The (100) surface of Tb4FeGa12 (Im-3m) (ending in FeGa8 over Ga) was studied in r2SCAN, where its work function equals 4.22 eV.

Within r2SCAN, a disordered solid solution of InₓSc₁₋ₓTaO₄ (x = 0.75) (P2/c, monoclinic) is found to have a formation energy from the elements of -2.84 eV/atom.